Na₂FeSe₂ in Ibam
functional: r²SCAN
remark: not the ground state
theoretical largest gap near EF: 1.173 eV
theoretical E_gap (HOMO-LUMO): 1.173 eV

D022 TaAl3 in I4/mmm, Ni substituting for Ta, 1 in 9
functional: r²SCAN+rVV10
substitution energy: 1.2 eV

Zr₂BN(0 0 1) surface in Cmcm, 9.5 Å film
functional: HSE
remark: doubtful: it includes the strain energy of another functional's geometry
surface formation energy: 2.7 J m⁻²

MgTi₃O₆(11-20) surface in R-3, 7.7 Å film
functional: GGA-PBEsol
ionization energy: 4.1 eV

ScInAl₂N₄ in Pmm2, neutral In-on-Al antisite defect (InAl) (site 2 of 2), 32-atom cell
functional: PBE0-1/3
theoretical largest gap near EF: 4.531 eV
theoretical E_gap (HOMO-LUMO): 4.531 eV

brookite (titanium dioxide), (0 1 0) surface, 13.8 Å film
functional: SCAN
remark: doubtful: it includes the strain energy of another functional's geometry
surface formation energy: 1.2 J m⁻²
lab value: TiO2 (brookite, Pbca): mean surface energy = 1 J/m² (calorimetry)

BiAsS₃(0 1 0) surface in Pnma, 3.8 Å film
functional: GGA-PBEsol
ionization energy: 5.5 eV

In3AlP2SbAs in Cm
functional: MACE-MPA-0 (machine-learned potential)
longitudinal sound velocity vl (polycrystalline): 4.478 km/s
transverse wave speed cT in a polycrystalline solid: 2.325 km/s
θD from the mean sound velocity: 255.7 K

Sc₃In₂Te₆(1 1 0) surface in C2/m, 11.9 Å film
functional: GGA-PBEsol
E_vac − E_CBM: 4.7 eV

Ga₃NPSb(0 1 0) surface in Cm, 3.7 Å film
functional: r²SCAN
mean nearest-neighbor separation: 2.056 Å
z_max − z_min of the slab's atomic positions: 3.453 Å
minimum nearest-neighbour distance: 1.852 Å

TaNb8 in I4/mmm, (100) surface, 4.9 Å film
functional: DFT-LDA
work function: 3.4 eV

In₂AlAs₂Sb in I-4m2
functional: r²SCAN+SOC
electron effective mass m*: 0.04 m_0